{"compound": "loss of one H atom from adsorbed CH3CHCH2 to the Mo(111) surface, leaving CH2CHCH2* and H*", "method": "rev-vdW-DF2", "length of the breaking C-H bond in the transition state [angstrom]": 1.50, "TS imaginary mode frequency with a frozen slab (absolute value) [cm^-1]": 910, "net Bader charge on the adsorbate in the activated complex [e]": -0.85, "ZPE(TS) − ZPE(reactant state) [eV]": -0.13}
{"compound": "the reaction CH3CHCH2* → CH2CHCH2* + H* on Ru(0001)", "method": "rev-vdW-DF2", "length of the breaking C-H bond in the transition state [angstrom]": 1.45, "TS imaginary mode frequency with a frozen slab (absolute value) [cm^-1]": 820, "net Bader charge on the adsorbate in the activated complex [e]": -0.25, "ZPE(TS) − ZPE(reactant state) [eV]": -0.11}
{"compound": "reaction Rh(acac)(cod)* → Rh(cyclo[CH2CH2CHCHCH2CHCHCH])(acac)* + H* on Rh(211)", "system": "acac: acetylacetonate, cod: 1,5-cyclooctadiene", "method": "rev-vdW-DF2", "length of the breaking C-H bond in the transition state [angstrom]": 1.47, "TS imaginary mode frequency with a frozen slab (absolute value) [cm^-1]": 771, "net Bader charge on the adsorbate in the activated complex [e]": -0.40, "ZPE(TS) − ZPE(reactant state) [eV]": -0.19}